DFT results

Calculations on monoclinic AlBaBO4 (Cm, no. 8) with DFT-HSE06 yield a calculated band gap Eg of 6.06 eV.